At the DFT (r2SCAN) level, an In-site vacancy near the interface of Al2O3 atop In-terminated InP(001) (9.4 Å into the InP from interface 2, the lower cation-terminated (001) face of InP against Al2O3, at a site bonded to 4 P) (remark: one site in one model; one charge is only metastable; the defect moves or rebonds away from this site; the same calculation in HSE06 missed its lab check) shows an Et − Ev (0/-1), InP of 1.02 eV.